Computed values

With r²SCAN+rVV10, we obtain for HgAg2Cl5 (C2/c) a bulk modulus B of 19 GPa.
Calculations on In4Se3S (Cm) (temperature: 300, bands: hse06, carriers: electrons, doping: 19) with AMSET without the carriers' screening of phonons (r²SCAN's bands fitted to HSE06's, with spin-orbit coupling) yield a Seebeck coefficient calculated with AMSET at 300 K and an electron concentration of 10¹⁹ cm⁻³ of -97 μV K⁻¹, an AMSET-calculated power factor (PF) at 300 K, maximised over electron concentration of 3.7 μW/(cm K²), an AMSET power factor at 300 K and optimal electron doping along the most favourable axis of 4.1 μW/(cm K²), a best-to-worst-axis S²σ ratio at 300 K from AMSET, at the electron concentration that maximizes the best-axis S²σ of 1.2 and a ZT at optimal n-type doping (T = 300 K, assumed κ_L) of 0.10.
Calculations on the (11-20) surface of HoNiCu4 (P-6m2) (no spin) with DFT-PBEsol yield a WF of 4.21 eV.
With DFT-r2SCAN, we obtain for Nd2KS3 (P63/mmc) (remark: 4f moments left out) a net magnetization of 0.00 μB per atom.
Calculations on Cr2SiO4 (chromium(II) orthosilicate) (Fddd) with DFT-HSE06 yield a theoretical smallest direct gap of 4.17 eV.
Calculations on a (12-35)-oriented surface of Mo4Nb (R-3m) with DFT-r2SCAN yield a surface formation energy of 3.06 J m-2.
With G0W0@r²SCAN, we obtain for Ni3NaS3 (P63/m) an electron λ_inel (5 eV, G₀W₀) of 1.2 nm, a quasihole lifetime at 2 eV from one-shot GW of 3.9 fs and a G0W0 hole inelastic mean free path at 2 eV of 0.3 nm.
With r²SCAN+U, we obtain for V2Ag2O7 (P-1) a V/N of 14.0 Å³/atom.
Calculations on AgCs3Se2 (R-3c) with PBEsol, with HSE06's band energies yield an acoustic-mode share of the resistance to electron transport, to the nearest 5 percent of 0.00 %, an electron transport lifetime τ_tr of 9 fs, a μ_e (best axis, full e–ph matrix elements) of 54 cm2/V·s, an abs(S) at n_e = 10¹⁸ cm⁻³ (same model) of 380 μV K⁻¹, a HSE06 electron DOS effective mass of 0.38 m_e and an ab-plane electron mobility μ_e for tetragonal, trigonal or hexagonal symmetry of 37 cm2/V·s.
Calculations on SnAs (Pm-3m) with DFT-r2SCAN yield a net magnetization of 0.00 μB per atom.
Calculations on CaAl2P2 (P63/mmc) with DFT-r2SCAN yield a theoretical smallest direct gap of 2.07 eV.
With PBEsol, for the best-conducting or the mean polarisation, we obtain for BiSnIn (I41md) (wavelength: 555, thickness: 200) (remark: above a zero of ε1 at 0.51 eV that is too damped to count) an energy of the lowest-lying plasmon mode for the most conducting or the mean polarization of 11.55 eV.
With DFT-r2SCAN, we obtain for Al2Ti5CN2 (R3m) (temperature: 300) a four-phonon scattering rate of heat-carrying phonons normalized to their total rate at 300 K (Boltzmann equation, r2SCAN functional) of 8.8 % and a phonon mean free path at 50% cumulative lattice thermal conductivity at 300 K (BTE, r2SCAN) of 44.5 nm.
With r²SCAN+rVV10, we obtain for Sc3AsTe3 (Pm-3m) (temperature: 300) (remark: without scattering by electrons; metallic, and in good metals electrons carry most of the heat; the lattice part leaves out scattering by electrons, so may be too high) a maximum directional lattice thermal conductivity at 300 K from the Boltzmann transport equation with r2SCAN of 6.01 W/(m·K), an average LTC at 300 K excluding isotope scattering, from r2SCAN Boltzmann transport calculations of 6.13 W/(m·K), a lattice thermal conductivity κ_a at 300 K from r2SCAN BTE calculations of 6.01 W/(m·K), a phonon thermal conductivity along b at 300 K from r²SCAN Boltzmann transport calculations of 6.01 W/(m·K) and a lattice contribution to the c-axis thermal conductivity at 300 K from Boltzmann transport theory at the r2SCAN level of 6.01 W/(m·K).
With r²SCAN+rVV10, we obtain for a (11-20)-oriented surface of Au4MgSc3 (R-3m) a surface formation energy of 1.39 J m-2.
Calculations on C10N2SeF6 (P21) with r²SCAN+rVV10 yield a density of 2.48 g/cc, an E_hull (compound itself excluded from the hull) of 328 meV/atom and a cohesive energy E_c of 5.46 eV atom⁻¹.
Calculations on HfCs2Te3 (Cmcm) with DFT-HSE06 yield a theoretical smallest direct gap of 1.67 eV.
Calculations on Al4Ba (I4/mmm) with DFT-r2SCAN yield a rigidity modulus of 37 GPa and a modulus of elasticity of 91 GPa.
With Meep, on r²SCAN+rVV10 with the gap of HSE06, we obtain for ReSrN3 (P21/c) a flat-lens zone efficiency η under 633 nm illumination of 72.5 %.
Calculations on a (001)-oriented surface of CuNi2Ca2 (Immm) (spin polarization neglected) with r²SCAN+rVV10 yield a WF of 2.39 eV.
Calculations on Cu2Ni3Ca (P6/mmm) with DFT-r2SCAN yield a V/N of 13.7 Å³/atom.
Calculations on HgAg2GeTeS3 (P1) (gap: own, wavelength: 2000, thickness: 500) with DFT-r2SCAN yield a theoretical optical absorption edge minus bandgap of 0.09 eV, a theoretical Kane energy E_P of the lowest direct interband transition of 2.21 eV, a 2000 nm refractive index of 2.83 and a Δn at 2000 nm of 0.185.
With DFT-r2SCAN, we obtain for Al4GeS7 (Pmn21) an ε_∞ of 4.64, a wavenumber of the lowest optical phonon at the Γ point of 26 cm^-1, an ω_max(Γ) with LO–TO splitting of 553 cm^-1 and a mean polar phonon frequency of 110 cm^-1.
With PBEsol+U, on the structure from r²SCAN+U, we obtain for Mo3Ba4O10 (I4/mmm) an ε_∞ of 6.76.